Calculated properties

[DFT-LDA] Cu4AlInS6 (Cm), +2% uniaxial strain along [001]: average DOS within approximately ±0.4 eV of the Fermi level = 0.513 states/eV per atom
[r²SCAN-L] RuScHf (Pmmm, No. 47): average DOS within approximately ±0.4 eV of the Fermi level = 0.811 states/eV per atom
[mBEEF] MoZrSi2C4 (P3m1, No. 156), P3m1 ordering, 30% unlike pairs (remark: doubtful: the average over energy may be far from the value at the Fermi level itself, and can even change the other way): average DOS within approximately ±0.4 eV of the Fermi level = 0.317 states/eV per atom
[DFT (PBEsol)] Cu9Pd2Pt (P4/mmm, No. 123), -2% uniaxial strain parallel to [100]: average DOS within approximately ±0.4 eV of the Fermi level = 0.427 states/eV per atom, strain energy = 1.439 meV per atom, σ (uniaxial, tension positive) = -1.742 GPa
[rVV10] In4Fe (Im-3m, No. 229), magnetic moments in a 120° spiral: average DOS within approximately ±0.4 eV of the Fermi level = 0.730 states/eV per atom, max. atomic spin moment ms = 1.721 μ_B
[HSE06 hybrid DFT] Ga6Ni5Mn (Immm, No. 71), (001)-plane biaxial strain: +1% (remark: not the ground state; doubtful: it relaxed to a cell whose proportions differ from the given one's by over 8%): average DOS within approximately ±0.4 eV of the Fermi level = 0.266 states/eV per atom, spin polarisation near the Fermi level = -8.18 %, max. atomic spin moment ms = 4.121 μ_B, strain energy = 1.574 meV per atom, average of the two in-plane principal stresses (tension taken as positive) = 1.831 GPa
[GFN1-xTB (tight binding)] CGe14Si (P3m1, No. 156): average DOS within approximately ±0.4 eV of the Fermi level = 0.140 states/eV per atom
[MGGAC] AlCr2Ta2C3 (P6_3/mmc, No. 194), (0001)-plane biaxial strain: -1%: average DOS within approximately ±0.4 eV of the Fermi level = 0.213 states/eV per atom, spin polarisation near the Fermi level = -0.71 %, max. atomic spin moment ms = 1.852 μ_B